With DFT (r2SCAN), we obtain for the thallium barium tantalum oxide TlBa2TaO6 (Fm-3m) (species: CO2) a −ΔE_rxn for CO2 uptake of 1.83 eV per molecule and a relative mass taken up as CO2 in the first step of 4.4 %.

Calculations on the strontium zinc rhodium oxide Sr3ZnRhO6 (R-3c) with DFT (r2SCAN) yield a −ΔE_rxn for CO2 uptake of 2.25 eV per molecule and a relative mass taken up as CO2 in the first step of 8.3 %.

With DFT (r2SCAN), we obtain for double perovskite Ba2EuNbO6 (I4/m) a −ΔE_rxn for CO2 uptake of 2.06 eV per molecule and a relative mass taken up as CO2 in the first step of 8.3 %.

With DFT (r2SCAN), we obtain for Ba2MgReO6 (Fm-3m) a −ΔE_rxn for CO2 uptake of 1.43 eV per molecule and a relative mass taken up as CO2 in the first step of 12.6 %.

Calculations on the barium zinc osmium oxide Ba2ZnOsO6 (Fm-3m) with DFT (r2SCAN) yield a −ΔE_rxn for CO2 uptake of 1.78 eV per molecule and a relative mass taken up as CO2 in the first step of 3.5 %.

With DFT (r2SCAN), we obtain for double perovskite Ba2O6ScTa a −ΔE_rxn for CO2 uptake of 1.29 eV per molecule and a relative mass taken up as CO2 in the first step of 14.8 %.

With DFT (r2SCAN), we obtain for the barium scandium osmium oxide Ba2ScOsO6 (Fm-3m) a −ΔE_rxn for CO2 uptake of 1.29 eV per molecule and a relative mass taken up as CO2 in the first step of 10.9 %.

Calculations on Ba2MnNbO6 (I4/mmm) with DFT (r2SCAN) (remark: the crystal is unstable) yield a −ΔE_rxn for CO2 uptake of 1.62 eV per molecule.

With DFT (r2SCAN), we obtain for cubic double perovskite Ba2CaO6Os a −ΔE_rxn for CO2 uptake of 1.39 eV per molecule and a relative mass taken up as CO2 in the first step of 14.6 %.

Calculations on the radium platinum oxide RaPtO3 (P63mc) (species: CO2) with DFT (r2SCAN) yield a −ΔE_rxn for CO2 uptake of 1.56 eV per molecule and a relative mass taken up as CO2 in the first step of 9.4 %.